Computed values

Q: What does harmonic transition-state theory on rev-vdW-DF2 give for the reaction Al(CH3)3* → Al(CH3)2* + CH3* on Al/Ni-terminated NiAl(110) precovered with 8.5 CO per nm² (0.94 nm² cell) (remark: this method missed its lab check on clean surfaces' barriers; the barrier may be far too high, as the top wasn't joined to the reactant; no saddle, as the path falls straight to the products)?
A: The log10 of the backward rate constant in s⁻¹ (300 °C, per site at unit coverages) is 9.1.

Q: What does harmonic transition-state theory on RPBE//rev-vdW-DF2 give for the reaction SiH₃SiH₂SiH₂* → SiH₃SiH₂* + SiH₂* on Si-terminated MnP-type RhSi(011) (axes b < a < c) (remark: an adsorbate has partly split; the saddle has no imaginary mode on a rigid slab)?
A: The log10 of the backward rate constant in s⁻¹ (300 °C, per site at unit coverages) is 2.7.

Task: estimate the harmonic transition-state theory on rev-vdW-DF2 result for the step in which adsorbed H₂O and adsorbed F react to give adsorbed HF and adsorbed OH on Rh(111) (remark: this method missed its lab check on barriers).
Answer: log10 of the backward rate constant in s⁻¹ (300 °C, per site at unit coverages) 12.4

Q: What does harmonic transition-state theory on rev-vdW-DF2 give for AlFI(ads) → AlI(ads) + F(ads) on RhAl(110) with mixed Al/Rh termination (remark: this method missed its lab check on barriers)?
A: The log10 of the backward rate constant in s⁻¹ (300 °C, per site at unit coverages) is 10.7.

Task: estimate the harmonic transition-state theory on r2SCAN+rVV10//rev-vdW-DF2 result for the MoSi₂(101̄1) surface reaction SiIOH* → SiOH* + I* (hexagonal crystal structure, Si-terminated slab) (remark: the same calculation in rev-vdW-DF2 missed its lab check on barriers; the surface itself rearranges; the saddle has no imaginary mode on a rigid slab; the barrier may be too low, as DFT didn't follow the whole path).
Answer: log10 of the backward rate constant in s⁻¹ (300 °C, per site at unit coverages) 4.5

Task: estimate the harmonic transition-state theory on rev-vdW-DF2 result for the formation of Ta(HCl)(NH)Cl₃* from Ta(NH₂)Cl₄* on the N-terminated (101̄1) facet of ε-phase TaN (remark: this method missed its lab check on barriers; the barrier may be far too high, as the path may not begin at the reactant's lowest pose).
Answer: log10 of the backward rate constant in s⁻¹ (300 °C) 9.4

Q: What does harmonic transition-state theory on rev-vdW-DF2 give for the reaction HCl* + O* → OH* + Cl* on Sc/Si-terminated ScSi(010) (axes c < a < b) (remark: this method missed its lab check on barriers; the program warned about an electronic state; only an estimate, as no saddle converged; a reactant or product has no intact minimum)?
A: The log10 of the backward rate constant in s⁻¹ (300 °C, per site at unit coverages) is -7.7.

Task: estimate the harmonic transition-state theory on rev-vdW-DF2 result for the step in which adsorbed Ir(CH₂CHCH₂)(CO)₃ and adsorbed O react to give adsorbed Ir(CH₂CHCH₂)(CO)₂ and adsorbed CO₂ on Ir(111) (remark: this method missed its lab check on barriers; a lower path, on which other bonds change too, may exist; only an estimate, as no saddle converged; further bonds break past the saddle).
Answer: log10 of the backward rate constant in s⁻¹ (300 °C, per site at unit coverages) 0.9